Calculated properties

polar orthorhombic (Pca21) ZrO2 with uncompensated vacancies on 1.56% of the O sites, (111) film at -2% biaxial strain, Zr32O63 cell, uniform polarization reversal with oxygen crossing the cation planes, through Pbcm
functional: HSE06 on r²SCAN+rVV10 geometries
calculated energy gap (at the transition state): 2.6 eV